First-principles data

formula, space group, method, result
Ga2TeSe2, Cc, r²SCAN+rVV10, 4s-projected electron count per Ga site in the occupied bands 1.1; centroid of the occupied Ga 4s PDOS (E_VBM = 0) -7.17 eV; 4p-projected electron count per Ga site in the occupied bands 1.8; 5s-projected electron count per Te site in the occupied bands 1.7; centroid of the occupied Te 5s PDOS (E_VBM = 0) -10.92 eV; 5p-projected electron count per Te site in the occupied bands 4.2
MnAgAu4Al2, R-3m, r2SCAN, 3d-projected electron count per Mn site in the occupied bands 5.6; band center ε_3d − E_F of occupied Mn states -3.36 eV; 4d-projected electron count per Ag site in the occupied bands 9.8; band center ε_4d − E_F of occupied Ag states -5.02 eV; 5d-projected electron count per Au site in the occupied bands 9.7; band center ε_5d − E_F of occupied Au states -5.35 eV
Rh3Se8, R-3, r2SCAN, 4d-projected electron count per Rh site in the occupied bands 8.0; band center ε_4d − E_F of occupied Rh states -3.42 eV; 4p-projected electron count per Se site in the occupied bands 4.1; band center ε_4p − E_F of occupied Se states -4.52 eV
Gd2CuPo2O6(SO4)2, P-1, r²SCAN+U, 6p-projected electron count per Po site in the occupied bands 1.8; centroid of the occupied Po 6p PDOS (E_VBM = 0) -4.21 eV; 3p-projected electron count per S site in the occupied bands 1.2; centroid of the occupied S 3p PDOS (E_VBM = 0) -7.04 eV; 2p-projected electron count per O site in the occupied bands 4.9; centroid of the occupied O 2p PDOS (E_VBM = 0) -3.12 eV
TiRh5As, P4/mmm, r2SCAN, 3d-projected electron count per Ti site in the occupied bands 2.7; band center ε_3d − E_F of occupied Ti states -2.26 eV; 4d-projected electron count per Rh site in the occupied bands 8.2; band center ε_4d − E_F of occupied Rh states -2.64 eV; 4s-projected electron count per As site in the occupied bands 1.5; band center ε_4s − E_F of occupied As states -12.51 eV
CdScNpO6, P-31c, r2SCAN, 5f-projected electron count per Np site in the occupied bands 3.5; centroid of the occupied Np 5f PDOS (E_VBM = 0) -2.02 eV; 2p-projected electron count per O site in the occupied bands 4.7; centroid of the occupied O 2p PDOS (E_VBM = 0) -2.20 eV
La6TaO12, R-3, r2SCAN, 2p-projected electron count per O site in the occupied bands 4.8; band center ε_2p − E_F of occupied O states -1.42 eV
PuZnPN, R-3m, r2SCAN, 6d-projected electron count per Pu site in the occupied bands 1.9; band center ε_6d − E_F of occupied Pu states -3.56 eV; 5f-projected electron count per Pu site in the occupied bands 5.0; band center ε_5f − E_F of occupied Pu states -1.20 eV; 3d-projected electron count per Zn site in the occupied bands 10; band center ε_3d − E_F of occupied Zn states -7.39 eV
RbIrO4, C2/c, r2SCAN, 4p-projected electron count per Rb site in the occupied bands 6.0; centroid of the occupied Rb 4p PDOS (E_VBM = 0) -9.46 eV; 5d-projected electron count per Ir site in the occupied bands 5.9; centroid of the occupied Ir 5d PDOS (E_VBM = 0) -5.73 eV; 2p-projected electron count per O site in the occupied bands 4.7; centroid of the occupied O 2p PDOS (E_VBM = 0) -3.30 eV
Ba2MgAg2, P4/mbm, r2SCAN, 5p-projected electron count per Ba site in the occupied bands 6.0; band center ε_5p − E_F of occupied Ba states -14.25 eV; 4d-projected electron count per Ag site in the occupied bands 9.9; band center ε_4d − E_F of occupied Ag states -5.05 eV
C9H13NO4, P21, r²SCAN+rVV10, 2p-projected electron count per N site in the occupied bands 3.3; centroid of the occupied N 2p PDOS (E_VBM = 0) -3.51 eV
PtGeTe, Pca21, r2SCAN, 5s-projected electron count per Te site in the occupied bands 1.8; centroid of the occupied Te 5s PDOS (E_VBM = 0) -11.75 eV; 5p-projected electron count per Te site in the occupied bands 4.1; centroid of the occupied Te 5p PDOS (E_VBM = 0) -3.55 eV
FeRh3Ir4, C2/m, r2SCAN, 3d-projected electron count per Fe site in the occupied bands 6.5; band center ε_3d − E_F of occupied Fe states -3.59 eV; 4d-projected electron count per Rh site in the occupied bands 8.2; band center ε_4d − E_F of occupied Rh states -3.23 eV; 5d-projected electron count per Ir site in the occupied bands 7.9; band center ε_5d − E_F of occupied Ir states -3.72 eV
LaPdSn4, Cmcm, r2SCAN, 5d-projected electron count per La site in the occupied bands 2.2; band center ε_5d − E_F of occupied La states -2.54 eV; 4f-projected electron count per La site in the occupied bands 0.2; band center ε_4f − E_F of occupied La states -1.13 eV; 4d-projected electron count per Pd site in the occupied bands 9.3; band center ε_4d − E_F of occupied Pd states -3.66 eV
AcGaHfO5, C2/c, r2SCAN, 4s-projected electron count per Ga site in the occupied bands 0.5; centroid of the occupied Ga 4s PDOS (E_VBM = 0) -5.09 eV; 4p-projected electron count per Ga site in the occupied bands 0.7; centroid of the occupied Ga 4p PDOS (E_VBM = 0) -2.91 eV; 6d-projected electron count per Ac site in the occupied bands 1.0; centroid of the occupied Ac 6d PDOS (E_VBM = 0) -2.21 eV
FeWO4, Pbcn, r²SCAN+U, 3d-projected electron count per Fe site in the occupied bands 6.1; centroid of the occupied Fe 3d PDOS (E_VBM = 0) -3.24 eV; 5d-projected electron count per W site in the occupied bands 3.0; centroid of the occupied W 5d PDOS (E_VBM = 0) -5.99 eV; 2p-projected electron count per O site in the occupied bands 4.9; centroid of the occupied O 2p PDOS (E_VBM = 0) -4.40 eV